DFT results

Within ωB97M-V//r2SCAN+rVV10, C2H6 adsorbate on a fluorinated m-HfO2(-111) slab, 18.3 F atoms/nm² (coverage 0.76 per nm², intact) (remark: not checked against measurements; the surface is metastable, as it has a lower form) is found to have an adsorbate binding energy Eb (more negative = stronger binding) of -0.29 eV.
the gas-phase dissociative ionization e⁻ + AlMe2(acac) → AlMe2 + acac⁺ (rearranged) + 2 e⁻ (acac: acetylacetonato) was studied in ωB97M-V//ωB97X-D3(BJ) (remark: not checked against measurements), where its 0 K thermochemical threshold energy equals 14.27 eV.
Within r2SCAN+rVV10 on rescaled r2SCAN geometries, Cl at an interstitial site in molybdenum [Im-3m] (most stable site, Cl taken from Cl2 gas) (remark: not checked against measurements) is found to have a solution energy E_sol excluding zero-point energy of 6.08 eV and a heat of solution with the ZPE correction calculated in r2SCAN of 6.14 eV.
Within rev-vdW-DF2, cyclic CH(O)CH2CHCHCHCH2CH2CH adsorbed on the Cu(111) surface is found to have a minimum adsorbate–surface O–Cu distance of 1.99 angstrom, a minimum adsorbate–surface C–Cu distance of 2.03 angstrom, an adsorbate O–C bond length of 1.43 angstrom and a longest C–C bond in the adsorbed species of 1.54 angstrom.